Calculated properties

r²SCAN+rVV10 predicts that wurtzite ZnO with Be on 8.33% of the cation sites ((0001) film at 0% biaxial strain, one quasi-random Zn44Be4O48 cell, single domain) (remark: not checked against measurements) has a C11 of 221 GPa, a C12 of 133 GPa, a C13 of 118 GPa, a C33 of 235 GPa and a C44 of 41 GPa.
LDA predicts that polar orthorhombic (Pca21) HfO2 ((101) film at -2% biaxial strain, single domain, axis 1 the long one and 3 along the polarization as counted from fluorite) (remark: not checked against measurements) has a C11 of 470 GPa, a C22 of 412 GPa, a C33 of 405 GPa, a C23 of 148 GPa, a C13 of 154 GPa and a C12 of 206 GPa.